Computed values

Within a mean-field microkinetic model on optB88-vdW//rev-vdW-DF2 (worse than guessing on published processes), thermal ALD of Cu on Cu(111) from [Cu(iPrNC(CH3)NiPr)]2 and B2H6, in that order (doses: 10 Pa for 2 s then 100 Pa for 10 s, with 5 s purges, iPr-amd: N,N'-diisopropylacetamidinate) (remark: this model missed its lab check; the precursor already loosens a ligand as it lands; the model has no sink for the precursor's carbon, so any that stays limits growth) is found to have an ALD window lower temperature limit, 50–400 °C scan of 50 °C.

thermal ALD of Ru on Ru(10-15) from Ru(cymene)(chd), then O2, then H2 (doses: 10 Pa for 2 s then 100 Pa for 10 s then 100 Pa for 10 s, with 5 s purges, chd: 1,3-cyclohexadiene, cymene: p-cymene) was studied in a mean-field microkinetic model on RPBE//rev-vdW-DF2 (worse than guessing on published processes) (remark: this model missed its lab check; every site acts as a step edge in the model; the precursor already loosens a ligand as it lands; the model has no sink for the precursor's carbon, so any that stays limits growth; near this end, the lack of growth may be false, as a ligand can't leave in the model), where its ALD window lower temperature limit, 50–400 °C scan equals 100 °C.

Within a mean-field microkinetic model on optB88-vdW//rev-vdW-DF2 (worse than guessing on published processes), the (EtCp)Rh(COD)/N2H4 thermal ALD process for Rh on Rh(211) (doses: 10 Pa for 2 s then 100 Pa for 10 s, with 5 s purges, cod: 1,5-cyclooctadiene) (remark: this model missed its lab check; every site acts as a step edge in the model; the precursor already loosens a ligand as it lands; the model has no sink for the precursor's carbon, so any that stays limits growth) is found to have an ALD window lower temperature limit, 50–400 °C scan of 350 °C.

Within a mean-field microkinetic model on optB88-vdW//rev-vdW-DF2 (worse than guessing on published processes), thermal ALD MoSi2 (substrate: hexagonal MoSi2(10-11), termination: Si, pulse order: MoOCl4, SiH4) (doses: 10 Pa for 2 s then 100 Pa for 10 s, with 5 s purges) (remark: this model missed its lab check; some by-products' volatility is assumed; saturation is unsure, as dense layers rebuild the surface; a dose's limit may be the assumed depth at some temperatures) is found to have an ALD window lower temperature limit, 50–400 °C scan of 375 °C and a maximum deposition temperature within the ALD window, scanned from 50 to 400 °C of 400 °C.